PBE gives the (100) surface of Pd2Co3NiO6 (C2/m) (14.2 Å film) a mean distance to the nearest neighbour of 1.893 Å, a distance between the film's outermost nuclei of 12.88 Å and a shortest distance between two atoms of 1.839 Å.
PBE predicts that the (010) surface plane of orthorhombic WSiGe (Pmmn) (film thickness 12.1 Å) has a mean distance to the nearest neighbour of 2.618 Å, a distance between the film's outermost nuclei of 11.10 Å and a shortest distance between two atoms of 2.509 Å.
PBEsol predicts that the (11-20) surface plane of rhombohedral Al5PAs4 (R3m) (film thickness 4.0 Å) has a mean distance to the nearest neighbour of 2.371 Å, a distance between the film's outermost nuclei of 2.525 Å and a shortest distance between two atoms of 2.295 Å.
r2SCAN+D3(BJ) predicts that an isolated sheet of orthorhombic In2TeSe (Pmn21) (1-layer) has a mean distance to the nearest neighbour of 2.700 Å, a height between the outermost atoms of 5.715 Å, a lattice constant a of 4.171 Å and a lattice constant b of 7.189 Å.
rev-vdW-DF2 gives a sheet of CuSnS2 (P4mm) (2 layers) a mean distance to the nearest neighbour of 2.420 Å, a height between the outermost atoms of 5.787 Å and a mean spacing of the layers of 4.015 Å.
PBE predicts that the (110) surface of AgSe (F-43m) (8.4 Å film) has a mean distance to the nearest neighbour of 2.513 Å, a distance between the film's outermost nuclei of 6.692 Å and a shortest distance between two atoms of 2.500 Å.
PBE predicts that the (001) surface plane of α-cristobalite SiO2 (film thickness 5.3 Å) has a mean distance to the nearest neighbour of 1.576 Å, a distance between the film's outermost nuclei of 4.358 Å and a shortest distance between two atoms of 1.525 Å.
LDA predicts that the (100) surface of Ta2NbAl9 (C2/m) (20.4 Å film) has a mean distance to the nearest neighbour of 2.663 Å, a distance between the film's outermost nuclei of 18.63 Å and a shortest distance between two atoms of 2.591 Å.
LDA predicts that the (010) surface plane of orthorhombic MoW2GeSi5 (Fmm2) (film thickness 13.6 Å) has a mean distance to the nearest neighbour of 2.533 Å, a distance between the film's outermost nuclei of 11.49 Å and a shortest distance between two atoms of 2.493 Å.
PBEsol gives the (010) surface plane of orthorhombic CoTe2 (cobalt telluride) (Pnnm) (film thickness 15.5 Å) a mean distance to the nearest neighbour of 2.484 Å, a distance between the film's outermost nuclei of 14.29 Å and a shortest distance between two atoms of 2.391 Å.
PBEsol gives the (10-10) surface plane of hexagonal CaNi2Si (calcium nickel silicide) (P63/mmc) (film thickness 10.3 Å) a mean distance to the nearest neighbour of 2.427 Å, a distance between the film's outermost nuclei of 8.987 Å and a shortest distance between two atoms of 2.269 Å.
PBE+D3(BJ) predicts that a sheet of Janus SnSSe (P3m1) (4 layers) has a mean distance to the nearest neighbour of 2.642 Å, a height between the outermost atoms of 20.90 Å and a mean spacing of the layers of 5.939 Å.
PBEsol predicts that the (100) surface plane of orthorhombic Ga3PBi2 (Imm2) (film thickness 4.2 Å) has a mean distance to the nearest neighbour of 2.444 Å, a distance between the film's outermost nuclei of 3.001 Å and a shortest distance between two atoms of 2.303 Å.
PBEsol gives the (10-10) surface plane of rhombohedral NiPt intermetallic (R-3m) (film thickness 6.2 Å) a mean distance to the nearest neighbour of 2.501 Å, a distance between the film's outermost nuclei of 5.227 Å and a shortest distance between two atoms of 2.422 Å.
PBE gives the (11-20) surface plane of trigonal ZrHfCN (P3m1) (film thickness 4.8 Å) a mean distance to the nearest neighbour of 2.128 Å, a distance between the film's outermost nuclei of 3.171 Å and a shortest distance between two atoms of 2.062 Å.
rVV10 gives an isolated sheet of monoclinic Ge2SSe (P21/m) (1-layer) a mean distance to the nearest neighbour of 2.499 Å, a height between the outermost atoms of 2.531 Å, a lattice constant a of 3.881 Å and a lattice constant b of 4.378 Å.
PBE predicts that the (110) surface plane of orthorhombic Co2PtPd intermetallic (Pmmm) (film thickness 4.4 Å) has a mean distance to the nearest neighbour of 2.521 Å, a distance between the film's outermost nuclei of 2.294 Å and a shortest distance between two atoms of 2.460 Å.
PBEsol predicts that a (110) film of LaCd (about 11 Å thick, with Hg for the outermost Cd) has a mean distance to the nearest neighbour of 3.246 Å, a height between the outermost atoms of 8.269 Å and a distance from a replaced site to the nearest atom of the rest of the film of 3.257 Å.
PBEsol predicts that the (001) surface plane of orthorhombic GaAl2As3 (gallium aluminum arsenide) (Immm) (film thickness 22.4 Å) has a mean distance to the nearest neighbour of 2.585 Å, a distance between the film's outermost nuclei of 20.93 Å and a shortest distance between two atoms of 2.505 Å.
PBEsol predicts that the (010) surface plane of orthorhombic PdSeS (P212121) (film thickness 8.7 Å) has a mean distance to the nearest neighbour of 2.266 Å, a distance between the film's outermost nuclei of 7.502 Å and a shortest distance between two atoms of 2.209 Å.
LDA gives the (11-20) surface plane of trigonal AlInAsSb (P3m1) (film thickness 8.5 Å) a mean distance to the nearest neighbour of 2.535 Å, a distance between the film's outermost nuclei of 7.538 Å and a shortest distance between two atoms of 2.416 Å.
PBE gives the (11-20) surface plane of NiAs-type SnIr (film thickness 6.1 Å) a mean distance to the nearest neighbour of 2.651 Å, a distance between the film's outermost nuclei of 4.024 Å and a shortest distance between two atoms of 2.636 Å.
PBEsol gives the (010) surface plane of orthorhombic WNbO4 (tungsten niobium oxide) (Cmmm) (film thickness 3.5 Å) a mean distance to the nearest neighbour of 1.956 Å, a distance between the film's outermost nuclei of 2.640 Å and a shortest distance between two atoms of 1.910 Å.
PBE+D3(BJ) predicts that an isolated sheet of monoclinic CdZnCl4 (cadmium zinc chloride) (C2/m) (2 ML) has a mean distance to the nearest neighbour of 2.513 Å, a height between the outermost atoms of 8.763 Å and a mean spacing of the layers of 5.881 Å.